Simulation summary

We ran ωB97X-D3(BJ) on the abstraction TaCl<sub>5</sub>(g) + H(g) → TaCl<sub>4</sub>(g) + HCl(g) and found that its Hirshfeld stockholder charge on the first product's tantalum atom is 0.54 e, its d(H–Cl) of the new bond in the second product is 1.28 Å and its Mayer bond order of the new H-Cl bond in the second product is 0.99.
When the gas-phase abstraction Ta((CH3)3CN)(N(CH3)2)3 + H → Ta((CH3)3CN)(CH3NCH2)(N(CH3)2)2 + H2 is calculated with ωB97X-D3(BJ), the Hirshfeld stockholder charge on the first product's tantalum atom is 0.68 e, the newly formed H–H bond length in the second product is 0.76 Å and the MBO(H–H) for the new bond in product 2 is 1.00.